Simulation summary

formula  functional  dissociation barrier of O2 [eV]  energy of dissociative adsorption of O2 [eV]
O2 on strained W(110) (ε = +2%) with 1/4 ML O*  PET-MAD (a learned potential)  0.00  -9.48